Simulation summary

compound & space group & method & density of states within about 0.4 eV of the Fermi level [states/eV per atom] \\
\hline
CaScZn4 & F-43m & r²SCAN & 0.482 \\